First-principles data

Within r2SCAN+rVV10, the reaction NH3(g) → NH2* + H* (dissociative adsorption; NH2 goes to the Si adatom and H to the Si rest atom) at an adatom and the nearest rest atom (bare Si and bare Si) on clean Si(111)-2×2 with adatoms (1.54 nm² cell) is found to have a TS bond length of the new N-Si bond of 1.87 Å, a TS bond length of the new H-Si bond of 1.83 Å, a TS bond length of the scissile N-H bond of 1.37 Å and a transition-state ν_imag (lower bound) of 1250 1/cm.
The reaction NH3(g) + H* → NH2* + H2(g) (exchange with a surface group; the two bonds swap partners) at a surface Si atom at a step's edge on 4H-SiC(000-1) with bilayer steps and an adsorbed H layer (2.62 nm² simulation cell) was studied in r2SCAN+rVV10, where its d(N–Si) at the TS (bond formed) equals 1.96 Å, its transition-state interatomic distance of the H–H bond made in the reaction equals 0.90 Å, its TS bond length of the N–H bond that is cleaved equals 1.42 Å, its TS bond length of the Si–H bond that is cleaved equals 1.87 Å and its lower bound on the magnitude of the imaginary frequency at the transition state equals 1043 1/cm.